- VGe$_{3}$ (space group Pm$\bar{3}$n, #223), neutral vanadium-on-Ge antisite, V-rich case, periodic cell with 32 atoms: PET-OMat-S (machine-learned potential) formation energy -0.40 eV
- SnGe$_{3}$SSe$_{3}$ (space group Pm, #6), Bi at the Se position (BiSe) (next to 2 Ge and 1 Sn), site fraction 1/12: DFT-LDA (remark: doubtful: it includes the strain energy of another functional's geometry) substitution energy 1.60 eV
- PbSnO$_{2}$ (space group R3m, #160), (11$\bar{2}$0) slab, d$_{slab}$ = 5.7 Å: HSE06@PBE electron affinity 3.14 eV
- Al4AsPSb2 (space group Pm): HSE06@PBE computed band gap 1.32 eV
- ordered TiGa$_{0.5}$Al$_{0.5}$ (space group Pmmm, #47), (1 1 0) slab, d$_{slab}$ = 9.3 Å: GGA-PBEsol (remark: doubtful: it includes the strain energy of another functional's geometry) surface energy 1.84 J/m2
- PtPdSi (space group F$\bar{4}$3m, #216), Al at the Si position (AlSi), site fraction 1/8: PET-OMat-S (machine-learned potential) substitution energy -0.47 eV
- BaSn (space group Cmcm): WC (remark: doubtful) mean Fermi velocity 3.178 10⁵ m/s
- Mo$_{3}$CrN$_{4}$ (space group P$\bar{3}$m1, #164), neutral Mo monovacancy (VMo) (site 1 of 2), supercell size: 32 atoms: PBEsol+U density of states within about 0.4 eV of the Fermi level 0.336 states/eV per atom, spin polarisation near the Fermi level -0.91 %, net spin moment of the cell 11.8 μB, largest spin moment on one atom 2.950 μB
- YN (space group Fm$\bar{3}$m, #225), (0 0 1) slab, d$_{slab}$ = 9.6 Å: SevenNet-0 (machine-learned potential) surface energy 0.88 J/m2
- TaCo2 (space group Fd-3m), Fe substituting for Co, 1 in 16: GGA-PBE density of states within about 0.4 eV of the Fermi level 1.355 states/eV per atom, spin polarisation near the Fermi level -13.12 %, largest spin moment on one atom 1.663 μB
- YScInN$_{3}$ (space group Imm2, #44): HSE computed smallest direct gap 2.738 eV
- AlB2-type YB$_{2}$ (space group P6/mmm, #191), (11$\bar{2}$0) slab, d$_{slab}$ = 11.5 Å: GGA-PBEsol density of states within about 0.2 eV of the Fermi level 0.376 states/eV per atom
- Sr$_{2}$HfTiO$_{6}$ (space group Fm$\bar{3}$m, #225): SevenNet-l3i5 (machine-learned potential) volume 13.2 Å³/atom
- CuGaBr$_{4}$ (space group P2/m, #10), isolated sheet, thickness 1 layer: HSE computed smallest direct gap 1.847 eV
- matlockite-type SrFBr, (1 0 0) slab, d$_{slab}$ = 6.3 Å: GGA-PBEsol computed band gap 3.89 eV
- AlInGa4P4As2 (space group Cm, No. 8), (010)-oriented surface, 5.9 Å thick layer: GGA-PBE electron affinity 5.00 eV
- rock-salt HfN (space group Fm$\bar{3}$m, #225): DFT-LDA density of states within about 0.4 eV of the Fermi level 0.297 states/eV per atom
- ilmenite-type ZnSnO3 (space group R-3), (0001) surface, 14.0 Å film: GGA-PBEsol mean distance to the nearest neighbour 1.993 Å, distance between the film's outermost nuclei 11.93 Å, shortest distance between two atoms 1.886 Å
- ceria (CeO2) (space group Fm-3m), (111) surface, 9.5 Å film: GGA-PBE mean distance to the nearest neighbour 2.341 Å, distance between the film's outermost nuclei 7.803 Å, shortest distance between two atoms 2.332 Å
- ordered PbSi$_{1.5}$Ge$_{2.5}$ (space group I$\bar{4}$m2, #119), P at the Ge position (PGe) (site 1 of 3), with 10% phosphorus: GGA-PBEsol lattice constant a 4.102 Å, lattice constant c 29.38 Å, mean distance from the doped site to its 4 nearest neighbours 2.517 Å, change in volume per atom -0.689 %
- YScN$_{2}$ (space group P4/mmm, #123), (1 1 0) slab, d$_{slab}$ = 7.0 Å: AM05 ionization energy 2.79 eV
- Ga6Te2SSe3, sheet: HSE (remark: doubtful) electron affinity 3.28 eV
- In$_{2}$GaAl$_{2}$Sb$_{5}$ (space group Imm2, #44), (1 0 0) slab, d$_{slab}$ = 4.5 Å: GGA-PBE electron affinity 3.78 eV
- CdZn$_{2}$O$_{3}$ (space group Cmc2$_{1}$, #36): PBEsol+U hole mass (harmonic mean over directions) 0.310 m_e